Calculated properties

- α-cristobalite SiO2(101) with 4.9 Si-H per nm², one impact of a neutral 25 eV Ar atom, incident along the normal, aimed at a point 0.1 Å from the highest Si atom, on a line that passes 0.68 Å from H 1.3 Å above the top and 0.10 Å from Si at the top, slab at 0 K: r2SCAN molecular dynamics (remark: the total energy wasn't well conserved; one trajectory, not a mean) greatest recoil energy of any of the slab's Si atoms 8.08 eV, greatest recoil energy of any of the slab's O atoms 4.09 eV, greatest recoil energy of any of the slab's H atoms 1.66 eV